Calculated properties

Compound	Space group	System	Method	Remark	Result
cuspidine-type Gd4Ga2O9	-	at a temperature of 300 K	r2SCAN meta-GGA	-	lattice thermal conductivity within one 100 nm grain (a) 2.0 W/(m K); lattice thermal conductivity within one 100 nm grain (b) 1.7 W/(m K); lattice thermal conductivity within one 100 nm grain (c) 1.5 W/(m K)
CaAgBi	P6_3mc, no. 186	-	HSE06 with spin–orbit coupling	-	undoped Seebeck coefficient (a, 300 K) -58 μV/K; undoped Seebeck coefficient (a, 600 K) -78 μV/K; undoped Seebeck coefficient (a, 900 K) -91 μV/K; undoped Seebeck coefficient (c, 300 K) -12 μV/K; undoped Seebeck coefficient (c, 600 K) -3 μV/K; undoped Seebeck coefficient (c, 900 K) 1 μV/K
MnIn2Se2S2	C2	-	r2SCAN+rVV10 and PBEsol+U	signs depend on the cell's orientation	piezoelectric stress coefficient (e34) 0.18 C/m²; piezoelectric stress coefficient (e36) 0.08 C/m²
Sc2GaF9	P-3m1, no. 164	positive charge carriers (holes)	r2SCAN with spin–orbit coupling	-	highest power factor over relaxation time (300 K) 34 ×10¹⁰ W/(m K² s); highest power factor over relaxation time (600 K) 46 ×10¹⁰ W/(m K² s); highest power factor over relaxation time (900 K) 51 ×10¹⁰ W/(m K² s)
AgCuAl2O4	P-6m2	electrons	r2SCAN with spin–orbit coupling	The undoped crystal's own electrons and holes change the coefficient by 10 μV/K or more up to 10¹⁸ per cm³ at 900 K, and the second set's often at heavier doping and lower temperature too. Those values hang on the gap, and on giving electrons and holes the same relaxation time. r2SCAN usually makes a gap too narrow. HSE06 gives these bands a gap of 2.34 eV	Seebeck coefficient at 600 K (doping 1e+18 per cm³) -580 μV/K; Seebeck coefficient at 600 K (doping 1e+19 per cm³) -382 μV/K; Seebeck coefficient at 600 K (doping 1e+20 per cm³) -194 μV/K; Seebeck coefficient at 600 K (doping 1e+21 per cm³) -46 μV/K
Ag2In2SiS6	Cc, no. 9	-	r2SCAN meta-GGA	signs depend on the cell's orientation	electrons' part of the Pockels coefficient (r11) -0.82 pm/V; electrons' part of the Pockels coefficient (r42) -0.83 pm/V; electrons' part of the Pockels coefficient (r53) 0.50 pm/V; electrons' part of the Pockels coefficient (r31) 0.49 pm/V; electrons' part of the Pockels coefficient (r23) -0.88 pm/V; electrons' part of the Pockels coefficient (r13) -0.53 pm/V
MgOs3B4	Cmcm, no. 63	-	r2SCAN with spin–orbit coupling	The undoped crystal's own electrons and holes change the coefficient by 10 μV/K or more up to 10²¹ per cm³ at 300 K, up to 10²¹ at 600 K and up to 10²¹ at 900 K, and the second set's often at heavier doping and lower temperature too. Those values, of which some even have their sign reversed, hang on the overlap, and on giving electrons and holes the same relaxation time. r2SCAN can close a real gap. HSE06 gives these bands no gap	undoped conductivity over relaxation time (c, 300 K) 380 ×10¹⁸ per Ω m s; undoped conductivity over relaxation time (c, 600 K) 360 ×10¹⁸ per Ω m s; undoped conductivity over relaxation time (c, 900 K) 340 ×10¹⁸ per Ω m s
delafossite silver indium oxide	R-3m, no. 166	-	r2SCAN meta-GGA	-	percent change of axes for 1 percent of volume (a) 0.43; percent change of axes for 1 percent of volume (c) 0.15
vaterite-type gadolinium orthoborate	C2/c, no. 15	-	r2SCAN and HSE06	-	strongest infrared line 990 cm-1; strongest infrared line's intensity 1381 km/mol; total infrared intensity 4732 km/mol; highest polar longitudinal frequency 1186 cm-1
YAuAl3	I4mm	-	PBEsol with spin–orbit coupling	-	resistivity rise at 300 K 0.37 % per K; resistivity at 77 K 3.0 μΩ cm; resistivity of 8nm wire along best of three axes at 300 K 44 μΩ cm; current weighted mean free path at 300 K 14 nm; Drude lifetime at 300 K 17 fs; electronic thermal conductivity by Wiedemann Franz at 300 K 41 W/(m K)
La3InSe6	Cmc2_1, no. 36	-	r2SCAN and r2SCAN+rVV10	-	static dielectric constant 13.6
ScAlTeO6	P-31c, no. 163	-	r2SCAN meta-GGA	-	rms displacement along one axis at 298 K (Sc) 0.064 Å; rms displacement along one axis at 298 K (Al) 0.061 Å; rms displacement along one axis at 298 K (Te) 0.050 Å; rms displacement along one axis at 298 K (O) 0.068 Å